r2SCAN run on Mg₂AgIn₃ [Pmm2, #25] finished: spectral reflectance R(λ) at 450 nm = 82 %, spectral reflectance R(λ) at 550 nm = 83 %, spectral reflectance R(λ) at 633 nm = 81 %, spectral reflectance R(λ) at 650 nm = 81 %
r2SCAN run on Hf₆ZnSe₂ [P6̄2m, #189] finished: spectral reflectance R(λ) at 450 nm = 51 %, spectral reflectance R(λ) at 550 nm = 56 %, spectral reflectance R(λ) at 633 nm = 60 %, spectral reflectance R(λ) at 650 nm = 60 %
HSE06 run on RbMnO2 [P-1] finished: computed band-gap energy = 3.76 eV
r2SCAN run on Y₃NiHg₂In₃ [P6̄2m, #189] finished: wavelength of the dip in R(λ) = 500 nm, R_min at the reflectivity dip = 44 %